First-principles data

crystal; space group; case; theory; PAW-sphere p spin population of the atom [electrons]
monoclinic zirconium(IV) oxide; #14; yttrium-on-zirconium substitution neighboring a nitrogen-on-oxygen substitution, charge +3, spin 1/2, on the O site with 3 Zr at a mean 2.09 Å, about C1 symmetry, nucleus: O with 1 N at 1.36 Å and 3 Zr at 2.26 to 2.41 Å, 1.36 Å from the atom with the most spin; HSE; 0.085